{"compound": "MoP (molybdenum phosphide)", "space_group": "No. 187", "system": "manganese impurity atoms dissolved, element-rich limits at μ_i = μ_i(pure element) or where a vacancy formation energy reaches zero, other compounds neglected", "method": "PBEsol on r2SCAN geometries", "remark": "the same calculation in r2SCAN missed its lab check; this route is in doubt", "activation energy for P-vacancy-mediated diffusion at equilibrium under Mo-rich conditions, referenced to the most stable site [eV]": 4.50, "equilibrium E_a for P-vacancy-assisted diffusion from the ground-state site, P-rich [eV]": 9.08}